Computed values

At the r2SCAN level, a lithium substitutional on silver (10-fold site) in Ag$_{3}$Te$_{2}$ in P2 (1-in-18 replacement) shows a DOS within ~0.4 eV of E$_{F}$ of 0.472 states/eV per atom. According to LDA, a gold substitutional on copper in Al$_{3}$CuTi$_{2}$ in P3m1 (1-in-4 replacement) has a DOS within ~0.4 eV of E$_{F}$ of 0.712 states/eV per atom. At the PBEsol level, W substituting for Zr (site 1 of 3) in Zr5Ti3N8 in P4/mmm (20% W) shows a DOS within ~0.4 eV of E$_{F}$ of 0.412 states/eV per atom. According to PBEsol+U+SOC, rock-salt CdSe has a DOS within ~0.4 eV of E$_{F}$ of 0.338 states/eV per atom.